Simulation summary

compound & case & method & remark & result \\
\hline
the gas-phase dissociation SiF3(OSiMe3) → SiF3 + OSiMe3 & - & PBE0-D3(BJ)//ωB97X-D3(BJ) & not checked against measurements & bond dissociation energy (BDE) at 0 K 6.01 eV \\
reaction ScCp3* → ScCp2* + (Cp)* on Al/Sc-terminated Al3Sc(111) & - & rev-vdW-DF2 & this method puts whole depositions too far uphill & Δ$_r$E for separately adsorbed species -0.88 eV \\
gaseous Nb(OEt)3 & name: triethoxoniobium & ωB97M-V//ωB97X-D3(BJ) & not checked against measurements; the ion is at best metastable & adiabatic EA 0.00 eV; E(neutral) − E(anion) at the anion's equilibrium geometry 0.42 eV \\
V_O–F complex near the a-Al$_2$O$_3$/bixbyite In$_2$O$_3$(001) interface & 0.0 Å into the bixbyite In2O3 from interface 1 & r²SCAN & one site in one model; not checked against measurements & reaction energy ΔE for passivation with a reservoir of F$_2$ molecules and the Fermi level in the middle of the bixbyite In$_2$O$_3$ band gap (exothermic if ΔE < 0) -5.22 eV; passivation reaction energy (negative if exothermic) from HF, releasing 1/2 H2 (Fermi level at mid-gap of bixbyite In2O3) -2.40 eV \\
Cl dopant at the O site of amorphous Ga-Zn-O with cation ratio Ga:Zn = 1:5 & mean over sites, Fermi level at the conduction band minimum, against ½Cl2 and ½O2 & HSE06 & a learned potential made the glass; not checked against measurements & formation energy in charge state +1 2.02 eV \\
Pmn21-HfO$_2$ (polar orthorhombic) as a freestanding (110) slab 8 cation layers thick & indexed on a 3.4 × 5.1 × 3.8 Å cell, bare & r2SCAN+rVV10 & this method missed its lab check & surface relaxation of the metal-layer spacing d_1,2 compared with the bulk crystal (first layer outermost, mean of both surfaces) -1.2 %; surface relaxation of the metal-layer spacing d_2,3 compared with the bulk crystal (first layer outermost, mean of both surfaces) 0.1 %; surface relaxation of the metal-layer spacing d_3,4 compared with the bulk crystal (first layer outermost, mean of both surfaces) -0.1 %; surface relaxation of the metal-layer spacing d_4,5 compared with the bulk crystal (first layer outermost, mean of both surfaces) 0.0 % \\
gaseous VMe3⁺ & rearranged, cation of: trimethylvanadium & ωB97M-V//ωB97X-D3(BJ) & - & ground-state 2S + 1 value 4 \\
polar orthorhombic (Pca21) Hf0.5Zr0.5O2 with Y on 12.5% of the cation sites, Ce on 6.25% of the cation sites and compensating vacancies on 3.12% of the O sites & stress-free, one quasi-random Hf13Zr13Y4Ce2O62 cell & HSE06 & not checked against measurements; the polar phase is strongly distorted; a more distorted form of the stress-free polar phase is lower & VRH bulk modulus 204 GPa; modulus of rigidity (Hill average) 88 GPa \\